Computed values

| compound | symmetry | theory | result |
|---|---|---|---|
| calcium selenate | Ima2 | r2SCAN | theoretical E_gap 2.98 eV |
| ferric selenide | Pmmn | a test of r²SCAN's magnetic order (no splitting calculated) | average altermagnetic spin splitting (HSE06) 0.000 eV |